First-principles data

At the r2SCAN level, Br$_{2}$Cu$_{3}$O$_{4}$Sr$_{2}$ (space group I4/mmm) (uniaxial strain ε = -0.5% along [001]) shows a net magnetic moment μ of 0.09 Bohr magnetons per atom.
At the PBE level, Co$_{3}$Cu$_{2}$Ni (space group Cm) (uniaxial strain ε = +2% along [010]) shows a longest Co–neighbour distance in the first coordination sphere of 2.591 Å and a strain averaged over the two transverse directions of -0.613 %.
According to PBE+D3(BJ), Hf3PtS8 (space group P2/m) has a D$_{calc}$ of 6.579 g/cm^3, a mean nearest-neighbor separation of 2.485 Å, a lattice parameter along the a axis of 8.141 Å, a length of lattice vector b of 3.587 Å, a unit cell dimension c of 8.539 Å and a cell angle beta (conventional cell) of 92.59 °.
According to PBE, GdZnTl (space group P63/mmc) has a largest single-site spin moment (m$_{max}$) of 7.067 Bohr magnetons.